Computed values

We ran r²SCAN+rVV10 on Cl5HHgRb2 (space group Cmc21) and found that its occupation n_3p per Cl atom is 5.6 and its occupied Cl 3p band centre relative to the VBM is -1.33 eV.
When YCoAg (space group Cmcm) is calculated with DFT-r2SCAN, the zz component of the Y electric-field-gradient tensor in its principal axis system is -2.31 ×10²¹ V/m², the EFG asymmetry parameter η at the Y site is 0.35, the zz component of the Co electric-field-gradient tensor in its principal axis system is -2.64 ×10²¹ V/m², the EFG asymmetry parameter η at the Co site is 1, the Co quadrupolar coupling magnitude is 26.8 MHz and the maximum cobalt nuclear quadrupole resonance (NQR) frequency is 5.13 MHz.
We ran r²SCAN+rVV10 on C20H20S2 (space group P-1) and found that its elastic stiffness constant C24 is -1.0 GPa, its elastic stiffness constant C25 is -3.6 GPa, its elastic stiffness constant C26 is 4.6 GPa, its elastic stiffness constant C34 is -4.3 GPa, its elastic stiffness constant C35 is -7.1 GPa and its elastic stiffness constant C36 is 5.1 GPa.
When Ti3Cu2Ga (space group P4/mmm) is calculated with DFT-r2SCAN, the d ln M/d ln V is 1.03 and the bulk modulus of elasticity is 129 GPa.
We ran DFT-r2SCAN on Al3CuLa2Pt4 (space group P-4m2) and found that its wavelength of the reflectance dip is 530 nm and its reflectance at the local minimum of the reflection spectrum is 48 %.
We ran r²SCAN+U on ordered Sr1.5Ca0.5NiWO6 (space group P1) and found that its occupation n_3d per Ni atom is 8.2, its occupied Ni 3d band centre relative to the VBM is -2.36 eV, its occupation n_5d per W atom is 3.0, its occupied W 5d band centre relative to the VBM is -4.34 eV, its occupation n_2p per O atom is 5.1 and its occupied O 2p band centre relative to the VBM is -2.35 eV.
We ran DFT-r2SCAN on Ba3AlSn2O9 (space group P-3m1) and found that its occupation n_5p per Sn atom is 0.9, its band center ε_5p − E_F of occupied Sn states is -3.91 eV, its occupation n_2p per O atom is 5.2 and its band center ε_2p − E_F of occupied O states is -1.74 eV.
When In3Sc5Zn (space group P63/mcm) is calculated with DFT-r2SCAN, the reflectance (λ = 450 nm) is 39 %, the reflectance (λ = 550 nm) is 46 %, the reflectance (λ = 633 nm) is 54 % and the reflectance (λ = 650 nm) is 55 %.
We ran DFT-r2SCAN on LaMg9Zn3 (space group C2/m) and found that its width of the hyperbolic frequency range is 0.00 eV and its interband ε_2 averaged over 800–2500 nm is 62.
When Cu6Si (space group R-3m) is calculated with DFT-r2SCAN, the average Bader charge of Cu is -0.01 e and the average Bader charge of Si is 0.07 e.
We ran r²SCAN+rVV10 on AsBi3Ga4 (space group P-43m) and found that its B_0 is 50 GPa.
We ran r²SCAN+rVV10 on C10H6CrO5 (space group P-1) and found that its electron density-of-states effective mass is 13 m_e, its effective DOS N_c (T = 300 K) is 1.2e+21 per cm³, its energy separation to the next conduction band is 0.09 eV, its valence-band density-of-states effective mass is 27 m_e, its N_v at 300 K is 3.5e+21 per cm³ and its energy offset between the first and second valence bands is 0.00 eV.